crystal & space group & functional & result \\
\hline
AuPuBr6 & C2/m & r2SCAN+rVV10 & minimum gold–bromine bond distance d$_{min}$ 2.62 Å; minimum plutonium–bromine bond distance d$_{min}$ 2.68 Å \\
orthorhombic Ba$_{3}$Au$_{2}$Sn$_{3}$ & Cmcm, no. 63 & r²SCAN & electron occupation of the 5p subshell per barium atom 6.0; E$_{F}$-referenced center of mass of the occupied Ba 5p partial DOS -13.77 eV; electron occupation of the 5d subshell per gold atom 9.7; E$_{F}$-referenced center of mass of the occupied Au 5d partial DOS -4.42 eV; electron occupation of the 5s subshell per tin atom 1.7; E$_{F}$-referenced center of mass of the occupied Sn 5s partial DOS -6.96 eV \\